Calculated properties

freestanding (011)-oriented nonpolar Pbcn HfO₂ thin film with a thickness of 8 cation layers, indexed with a = 4.9 Å, b = 5.7 Å, c = 5.2 Å, coverage of 2 H₂O per 38 Å² on each surface | LDA on r2SCAN+rVV10 geometries (remark: not checked against measurements) | relative energy ΔE taking the bulk m-phase (P21/c) and isolated H₂O at 0 K as zero: 252.4 meV per cation | bulk energy of the parent phase with respect to monoclinic P21/c bulk: 184.9 meV per cation
single Sb adatom at a close-packed step of Pt(100) | transition-state theory on RPBE with r2SCAN+rVV10's prefactor (remark: the same calculation in r2SCAN+rVV10 missed its lab check on barriers) | hopping rate per path along the step edge, at its foot, at 25 °C: 280 s⁻¹ | hopping rate per path along the step edge, at its foot, at 100 °C: 29000 s⁻¹ | hopping rate per path along the step edge, at its foot, at 250 °C: 5.7e+06 s⁻¹ | hopping rate per path along the step edge, at its foot, at 400 °C: 1.1e+08 s⁻¹
a-Al₂O₃/β-Ga₂O₃(2̄01), O atom (bonded to 3 Al at 1.77 to 1.83 Å; 3.6 Å from the defect's centre; 1.0 Å into the amorphous Al2O3 from the interface) at interstitial H (charge -1; 1.1 Å into the amorphous Al2O3 from the interface) in a stack | r2SCAN ΔSCF on HSE06 geometries (remark: atoms' shifts narrowly missed their lab check; one small model of the interface; the glass has partly ordered; includes this model's interface dipole) | ΔE_B(O 1s) relative to the mean line in defect-free β-Ga₂O₃: -0.56 eV
amorphous oxide of Ga and Zn in the atomic ratio 1:1, O atom (bonded to 1 Ga and 3 Zn; 3.85 Å from the defect) at an O vacancy with one H 2.2 Å away (charge -1; as H on metal; the missing O was bonded to 1 Ga and 3 Zn; the metals nearest to the vacant site are Ga at 1.5 Å, Zn at 1.7 Å, Zn at 1.8 Å, Zn at 2.0 Å and Ga at 3.3 Å) | r²SCAN (remark: not checked against measurements; a learned potential made the glass; metals trap two of the electrons; without the cell's charged background, about 0.2 eV higher per unit of positive charge; with the core hole its sign may differ) | initial-state chemical shift of the O 1s binding energy from its mean in the defect-free film: 0.35 eV | initial-state O 1s core-level binding energy shift relative to the same atom in the defect-free structure: 0.08 eV